According to r2SCAN+rVV10, a self-localized electron in C15H10CdO6 in No. 13 (remark: no self-trapped carrier was found) has a trapping energy of 0.00 eV. At the r²SCAN level, a (100)-oriented Cu2Ru3O8 surface in No. 12 (outermost layer Cu, subsurface 3 O) shows a specific surface energy of 0.41 J m-2.